First-principles data

Q: What does DFT-PBEsol give for ordered Hf0.75Zr0.25O2 [I-42m]?
A: The formation energy is -3.62 eV/atom.

Q: What does MS1 give for SnGeS4 [I-4]?
A: The formation energy is -0.36 eV/atom.